{"compound": "InRhIrTi", "space_group": "I-4m2", "system": "+1% equibiaxial strain in (001)", "method": "hybrid DFT (HSE06)", "lowest optical phonon at the zone centre (negative if imaginary) [cm⁻¹]": 137.4}
{"compound": "Mg2Hg4Se3S3", "space_group": "P1", "method": "PET-OMAD-S (machine-learned potential)", "lowest optical phonon at the zone centre (negative if imaginary) [cm⁻¹]": 21.83}